First-principles data

According to CHGNet 0.3.0 (machine-learned potential), tetragonal ordered Ga₀.₅Al₀.₅P (space group P-4m2, no. 115) has an elastic constant C44 of 23.91 GPa, a Poisson's ratio (Hill average) of 0.389, a Vickers hardness (empirical estimate) of 2.677 GPa, a longitudinal speed of sound in a polycrystal of 5.556 km/s, a transverse speed of sound in a polycrystal of 2.372 km/s and an elastic Debye temperature of 289.8 K.
At the EAM (force field) level, tetragonal Fe₄CoNi₅ (space group P4/mmm, no. 123) (remark: without LO-TO splitting) shows a highest zone-center phonon of 305 cm⁻¹.